First-principles data

Compound & Case & Theory & Remark & Segregation energy from a substitutional site in bulk CuAl2 (negative if bound) (most stable site) [eV] \\
\hline
Co on the Cu site at the (101)[010] symmetric tilt grain boundary in θ-CuAl₂ & one segregated atom for every 0.92 nm² of boundary & DFT (r2SCAN) & not checked against measurements; a lower structure of the clean boundary exists & -0.20 \\